NbTcSi (space group P-62m, hexagonal) by r²SCAN -> wavelength (dip in reflectance) 510 nm, reflectance (dip in reflectance) 53 %
CeSnOS2 (space group P4/nmm, tetragonal) by HSE -> calculated band gap 0.00 eV
CaFe3Ge2 (space group P63/mmc) by r²SCAN -> reflectance (450 nm) 43 %, reflectance (550 nm) 50 %, reflectance (633 nm) 55 %, reflectance (650 nm) 54 %
Sr2La2CuMnO8 (space group C2/m, monoclinic) by r²SCAN+U -> mean Bader basin volume (Sr) 16.3 Å³, mean Bader basin volume (La) 17.6 Å³, mean Bader basin volume (Cu) 8.2 Å³, mean Bader basin volume (Mn) 6.6 Å³, mean Bader basin volume (O) 12.9 Å³
C13H8BrNO3S (space group P-1, triclinic) by r²SCAN+rVV10 -> calculated band gap 1.92 eV
Sc2PtGa3 (space group Pmm2) by r²SCAN -> interband ε2 (0.5 eV) 69, interband ε2 (0.75 eV) 37, interband ε2 (1 eV) 26, interband ε2 (1.25 eV) 26, interband ε2 (1.5 eV) 26, interband ε2 (2 eV) 17
Cd2ZnCl6 (space group C2/c, monoclinic) by r²SCAN+rVV10 -> volume 25.0 Å³ per atom
SrMg6Sn6 (space group Immm, orthorhombic) by r²SCAN -> resistivity times mean free path along worst axis 29.1 ×10⁻¹⁶ Ω m²